Calculated properties

Crystal; Space group; Case; Functional; Remark; Q_vac (equilibrium, from the most stable site) [eV]
Re; P63/mmc; dissolved Mn; RPBE on r²SCAN geometries; the same calculation in r2SCAN missed its lab check on differences between solutes; 4.57
Au; Fm3̄m; Os dissolved; optB86b-vdW on r²SCAN geometries; "the same calculation in r2SCAN missed its lab check on differences between solutes; a moment differs between the k-meshes; this route is in doubt"; 2.23
Al; Fm3̄m; Os dissolved; optB86b-vdW on r²SCAN geometries; the same calculation in r2SCAN missed its lab check on differences between solutes; 2.53
Os; P63/mmc; dissolved Mn; RPBE on r²SCAN geometries; the same calculation in r2SCAN missed its lab check on differences between solutes; 5.82